Simulation summary

Q: What does MACE-MPA-0 (machine-learned potential) give for BaFe2S3 (110) (space group Cmcm, No. 63) (thickness t = 13.6 Å)?
A: The surface energy per unit area is 0.31 J/m2.

Q: What does GGA-PBE give for the (110) face of clausthalite (lead selenide) (thickness t = 10.9 Å)?
A: The surface energy per unit area is 0.41 J/m2.

Task: estimate the SevenNet-0 (machine-learned potential) result for the (101) surface of Bi2O2Se (space group I4/mmm) (3.7 Å film).
Answer: surface energy per unit area 0.33 J/m2

Q: What does WC give for Pb4SnSe4Te (11-20) (space group R3m, No. 160) (thickness t = 4.3 Å) (remark: doubtful: it includes the strain energy of another functional's geometry)?
A: The surface energy per unit area is 0.31 J/m2.

Task: estimate the GGA-PBE result for TlBi2 (11-20) (space group P6/mmm, No. 191) (thickness t = 5.8 Å).
Answer: surface energy per unit area 0.15 J/m2

Task: estimate the SevenNet-0+D3(BJ) (machine-learned potential) result for the (11-20) surface of Al5P3As2 (space group R3m) (4.0 Å film).
Answer: surface energy per unit area 0.82 J/m2

Task: estimate the GGA-PBE result for the (0001) surface of InCu3O2 (space group R-3m) (6.5 Å film) (remark: doubtful: it includes the strain energy of another functional's geometry).
Answer: surface energy per unit area 0.11 J/m2

Task: estimate the GGA-PBEsol result for L11 NiCu (11-20) (thickness t = 3.7 Å).
Answer: surface energy per unit area 2.40 J/m2

Q: What does RPBE give for the (110) face of tantala (Ta2O5) (space group Cmmm, No. 65) (thickness t = 3.7 Å) (remark: doubtful: it includes the strain energy of another functional's geometry)?
A: The surface energy per unit area is 0.34 J/m2.

Task: estimate the WC result for the (100) surface of TiTaGe2Si2 (space group C2) (8.5 Å film) (remark: doubtful: it includes the strain energy of another functional's geometry).
Answer: surface energy per unit area 1.86 J/m2

Task: estimate the GGA-PBE result for ordered Ga0.2Al0.8Sb (11-20) (space group R3m, No. 160) (thickness t = 8.8 Å).
Answer: surface energy per unit area 0.52 J/m2

Task: estimate the r²SCAN result for Ta2WCN2 (010) (space group Amm2, No. 38) (thickness t = 4.4 Å).
Answer: surface energy per unit area 3.60 J/m2

Q: What does GGA-PBE give for the (11-20) face of copper gallium telluride (CuGaTe2) (space group R-3m, No. 166) (thickness t = 4.0 Å)?
A: The surface energy per unit area is 0.06 J/m2.

Task: estimate the MACE-MPA-0 (machine-learned potential) result for the (11-20) surface of InGaAlSb3 (space group P3m1) (8.9 Å film).
Answer: surface energy per unit area 0.42 J/m2

Q: What does MACE-MPA-0 (machine-learned potential) give for ScGaO3 (100) (space group C2/m, No. 12) (thickness t = 12.5 Å)?
A: The surface energy per unit area is 0.54 J/m2.

Q: What does r2SCAN+D3(BJ) give for zinc blende boron phosphide (110) (thickness t = 6.4 Å) (remark: doubtful: it includes the strain energy of another functional's geometry)?
A: The surface energy per unit area is 2.34 J/m2.

Task: estimate the GGA-PBEsol result for the (001) surface of Ni (space group Fm-3m) (8.7 Å film).
Answer: surface energy per unit area 2.68 J/m2
In the lab, Ni (Fm-3m) shows a mean surface energy of 1.9 J/m² (at high temperature, weighted wire creep).

Q: What does GGA-PBE give for wurtzite aluminum nitride (11-20) (thickness t = 9.3 Å) (remark: doubtful: it includes the strain energy of another functional's geometry)?
A: The surface energy per unit area is 2.26 J/m2.

Task: estimate the PET-MAD-S 1.6+D3(BJ) (machine-learned potential) result for Sr2ZrTiO6 (100) (space group I4/m, No. 87) (thickness t = 5.6 Å).
Answer: surface energy per unit area 1.32 J/m2

Q: What does GGA-PBEsol give for TiMoSi4 (110) (space group F222, No. 22) (thickness t = 6.1 Å) (remark: doubtful: it includes the strain energy of another functional's geometry)?
A: The surface energy per unit area is 2.70 J/m2.

Task: estimate the r²SCAN result for 2H-aluminum phosphide (10-10) (thickness t = 10.0 Å).
Answer: surface energy per unit area 0.92 J/m2

Q: What does r²SCAN give for ordered Sc0.6In0.4N (010) (space group Immm, No. 71) (thickness t = 9.1 Å)?
A: The surface energy per unit area is 1.14 J/m2.

Task: estimate the MACE-MPA-0 (machine-learned potential) result for the (001) face of yttrium niobate (YNbO4) (space group P2/c, No. 13) (thickness t = 5.3 Å).
Answer: surface energy per unit area 0.75 J/m2

Q: What does rSCAN give for the (10-10) surface of wurtzite GaAs (space group P63mc) (10.4 Å film) (remark: doubtful: it includes the strain energy of another functional's geometry)?
A: The surface energy per unit area is 0.61 J/m2.
As measured, GaAs (F-43m) has a surface energy of 0.76 J/m² ((110) face, fracture surface energy).